At the r2SCAN+rVV10 level, CsAg3ZrTe4 (P2_1/m, monoclinic) shows a Zr NQCC (absolute value) of 2.13 MHz and a maximum zirconium nuclear quadrupole resonance (NQR) frequency of 0.626 MHz. According to r2SCAN, TaNi2Ru (P4/mmm, tetragonal) has a Ni NQCC (absolute value) of 9.63 MHz, a maximum nickel nuclear quadrupole resonance (NQR) frequency of 4.82 MHz, a zz component of the Ru electric-field-gradient tensor in its principal axis system of -6.99 ×10²¹ V/m², an EFG asymmetry parameter η at the Ru site of 0.00, a Ru NQCC (absolute value) of 77.8 MHz and a maximum ruthenium nuclear quadrupole resonance (NQR) frequency of 23.3 MHz. According to r2SCAN, NiRh2Zn (I-4m2) has a Zn NQCC (absolute value) of 4.63 MHz and a maximum zinc nuclear quadrupole resonance (NQR) frequency of 1.39 MHz. At the r2SCAN level, Sc3Ni2In (P4/mmm) shows an In NQCC (absolute value) of 146 MHz and a maximum indium nuclear quadrupole resonance (NQR) frequency of 24.4 MHz. According to r2SCAN, BaMgP2O7 (P2_1/c, monoclinic) has a Mg NQCC (absolute value) of 5.25 MHz and a maximum magnesium nuclear quadrupole resonance (NQR) frequency of 1.40 MHz. According to r2SCAN, LaAu5Al2 (Immm, orthorhombic) has an Al NQCC (absolute value) of 8.28 MHz and a maximum aluminum nuclear quadrupole resonance (NQR) frequency of 2.37 MHz. According to r2SCAN, Hf2ZrMn (Cmcm, orthorhombic) has a Zr NQCC (absolute value) of 14.3 MHz, a maximum zirconium nuclear quadrupole resonance (NQR) frequency of 3.91 MHz, a zz component of the Mn electric-field-gradient tensor in its principal axis system of 5.97 ×10²¹ V/m², an EFG asymmetry parameter η at the Mn site of 0.08, a Mn NQCC (absolute value) of 47.6 MHz and a maximum manganese nuclear quadrupole resonance (NQR) frequency of 14.3 MHz. According to r2SCAN, Pd2NiGa (Fmmm, orthorhombic) has a Ga NQCC (absolute value) of 6.11 MHz and a maximum gallium nuclear quadrupole resonance (NQR) frequency of 3.11 MHz. According to r2SCAN, LaCo2Ge (P63/mmc) has a Co NQCC (absolute value) of 65.5 MHz, a maximum cobalt nuclear quadrupole resonance (NQR) frequency of 14.0 MHz, a zz component of the Ge electric-field-gradient tensor in its principal axis system of 9.52 ×10²¹ V/m², an EFG asymmetry parameter η at the Ge site of 0.00, a Ge NQCC (absolute value) of 45.1 MHz and a maximum germanium nuclear quadrupole resonance (NQR) frequency of 7.52 MHz. At the r2SCAN level, KLiSeO3·2H2O (P1, triclinic) shows a Li NQCC (absolute value) of 0.079 MHz, a maximum lithium nuclear quadrupole resonance (NQR) frequency of 0.042 MHz, a zz component of the Se electric-field-gradient tensor in its principal axis system of -34.4 ×10²¹ V/m² and an EFG asymmetry parameter η at the Se site of 0.03. According to r2SCAN, LaPdGa (P-62m) has a Ga NQCC (absolute value) of 16.8 MHz and a maximum gallium nuclear quadrupole resonance (NQR) frequency of 8.39 MHz. According to r2SCAN, Zr2Ni9Ge (P4/mmm, tetragonal) has a Ge NQCC (absolute value) of 1.13 MHz and a maximum germanium nuclear quadrupole resonance (NQR) frequency of 0.188 MHz. According to r2SCAN, Zr3MnN (Cmcm) has a N NQCC (absolute value) of 0.190 MHz and a maximum nitrogen nuclear quadrupole resonance (NQR) frequency of 0.171 MHz. According to r2SCAN, Rb2IrCl2F4 (C2/m) has a Cl NQCC (absolute value) of 42.2 MHz, a maximum chlorine nuclear quadrupole resonance (NQR) frequency of 21.1 MHz, a zz component of the F electric-field-gradient tensor in its principal axis system of 16.9 ×10²¹ V/m² and an EFG asymmetry parameter η at the F site of 0.43. According to r2SCAN, LiCuCO3 (Ibca, orthorhombic) has a Cu NQCC (absolute value) of 40.1 MHz, a maximum copper nuclear quadrupole resonance (NQR) frequency of 20.1 MHz, a zz component of the C electric-field-gradient tensor in its principal axis system of 2.62 ×10²¹ V/m² and an EFG asymmetry parameter η at the C site of 0.02. According to r2SCAN+U+rVV10, NaCuPuCl6 (P-31c, trigonal) has a Cu NQCC (absolute value) of 6.12 MHz, a maximum copper nuclear quadrupole resonance (NQR) frequency of 3.32 MHz, a zz component of the Cl electric-field-gradient tensor in its principal axis system of -6.05 ×10²¹ V/m², an EFG asymmetry parameter η at the Cl site of 0.48, a Cl NQCC (absolute value) of 12.0 MHz and a maximum chlorine nuclear quadrupole resonance (NQR) frequency of 6.20 MHz. At the r2SCAN+rVV10 level, C14H16N2O2 (C2/c, monoclinic) shows a N NQCC (absolute value) of 4.29 MHz and a maximum nitrogen nuclear quadrupole resonance (NQR) frequency of 3.45 MHz. At the r2SCAN level, MgPd4Ga2Al (R-3m, rhombohedral) shows a Ga NQCC (absolute value) of 5.05 MHz, a maximum gallium nuclear quadrupole resonance (NQR) frequency of 2.53 MHz, a zz component of the Al electric-field-gradient tensor in its principal axis system of -0.54 ×10²¹ V/m², an EFG asymmetry parameter η at the Al site of 0.00, an Al NQCC (absolute value) of 1.91 MHz and a maximum aluminum nuclear quadrupole resonance (NQR) frequency of 0.572 MHz. At the r2SCAN level, BiCu3Se3 (R-3, rhombohedral) shows a Cu NQCC (absolute value) of 14.4 MHz, a maximum copper nuclear quadrupole resonance (NQR) frequency of 8.13 MHz, a zz component of the Se electric-field-gradient tensor in its principal axis system of -11.4 ×10²¹ V/m² and an EFG asymmetry parameter η at the Se site of 0.70. At the r2SCAN level, Zn2As2O7 (C2/c) shows an As NQCC (absolute value) of 95.4 MHz and a maximum arsenic nuclear quadrupole resonance (NQR) frequency of 48.6 MHz. According to r2SCAN, CsAlSiO4 (Pna2_1, orthorhombic) has an Al NQCC (absolute value) of 0.796 MHz, a maximum aluminum nuclear quadrupole resonance (NQR) frequency of 0.233 MHz, a zz component of the Si electric-field-gradient tensor in its principal axis system of 0.161 ×10²¹ V/m² and an EFG asymmetry parameter η at the Si site of 0.90. At the r2SCAN level, Sc2CoAl4Ge2 (I4/mmm) shows a Co NQCC (absolute value) of 32.7 MHz, a maximum cobalt nuclear quadrupole resonance (NQR) frequency of 7.01 MHz, a zz component of the Al electric-field-gradient tensor in its principal axis system of 3.84 ×10²¹ V/m², an EFG asymmetry parameter η at the Al site of 0.97, an Al NQCC (absolute value) of 13.6 MHz and a maximum aluminum nuclear quadrupole resonance (NQR) frequency of 3.62 MHz. At the r2SCAN level, ScMg2Pd5 (I4/mmm) shows a Mg NQCC (absolute value) of 2.31 MHz and a maximum magnesium nuclear quadrupole resonance (NQR) frequency of 0.692 MHz. At the r2SCAN+rVV10 level, BaCuSb3 (Cmcm, orthorhombic) shows a Cu NQCC (absolute value) of 8.21 MHz and a maximum copper nuclear quadrupole resonance (NQR) frequency of 4.15 MHz.